Calculated properties

r2SCAN run on Sr2SnO4 (P21/m) finished: lowest zone-center optical phonon frequency (negative if imaginary) = -60.79 1/cm, average ε∞ = 3.201, mean long-wavelength refractive index = 1.789
WC run on PdIn (P6_3/mmc, hexagonal), on the lattice of AuIn finished: lowest zone-center optical phonon frequency (negative if imaginary) = 98.78 1/cm
PBEsol run on BaCaAg2Te2F2 (P4mm, tetragonal), on the lattice of BaSrAg2Te2F2 finished: lowest zone-center optical phonon frequency (negative if imaginary) = 41.53 1/cm
PBEsol run on Al5P2AsSb2 (R3m, rhombohedral) finished: lowest zone-center optical phonon frequency (negative if imaginary) = 39.35 1/cm
PBEsol run on Al4P2AsSb (Pmm2, orthorhombic) finished: lowest zone-center optical phonon frequency (negative if imaginary) = 67.16 1/cm
PET-OMat-S (machine-learned potential) run on InAl3BAs5 (R3m) finished: lowest zone-center optical phonon frequency (negative if imaginary) = 37.05 1/cm
PBEsol run on HfNb5C3N3 (P3m1, trigonal) finished: lowest zone-center optical phonon frequency (negative if imaginary) = 72.83 1/cm, phonon-limited basal-plane resistivity at 300 K = 51.45 uOhm cm, phonon resistivity ρph parallel to c at T = 300 K = 47.94 uOhm cm, electron-phonon coupling constant λ = 0.419, electron mean free path λ (300 K) = 4.735 nm
PBEsol run on BaB2ZrS3O3 (P1, triclinic) finished: lowest zone-center optical phonon frequency (negative if imaginary) = 85.50 1/cm, average ε∞ = 5.105, mean long-wavelength refractive index = 2.259
r2SCAN run on CsB2NbO6 (R-3m, rhombohedral) finished: lowest zone-center optical phonon frequency (negative if imaginary) = 67.90 1/cm, average ε∞ = 3.409, mean long-wavelength refractive index = 1.846, optical birefringence (extraordinary minus ordinary) = -0.279
PBEsol run on HfGeN2O (I4mm, tetragonal) finished: lowest zone-center optical phonon frequency (negative if imaginary) = 145.1 1/cm
HSE06 run on La2Zr2O5Se2 (I4/mmm, tetragonal), at 6 GPa finished: lowest zone-center optical phonon frequency (negative if imaginary) = 50.11 1/cm
PBEsol run on HfNb2AlC4 (Pmmm, orthorhombic) finished: lowest zone-center optical phonon frequency (negative if imaginary) = 143.3 1/cm, electron-phonon coupling constant λ = 0.597, electron mean free path λ (300 K) = 5.478 nm